CCSD(T)//ωB97X-D3(BJ) predicts that the gas-phase dissociative electron attachment e⁻ + ZrCl3(OEt) → ZrCl3 + OEt⁻ (remark: not checked against measurements) has a reaction threshold energy from thermochemistry at 0 K of 3.49 eV. ωB97M-V//ωB97X-D3(BJ) gives the gas-phase protolysis TaCl2F3 + HCl → TaCl3F2 + HF an Eckart transmission coefficient for the highest-energy transition state at 100 °C of 1, an Eckart transmission coefficient for the highest-energy transition state at 200 °C of 1, an Eckart transmission coefficient for the highest-energy transition state at 300 °C of 1 and an Eckart transmission coefficient for the highest-energy transition state at 400 °C of 1.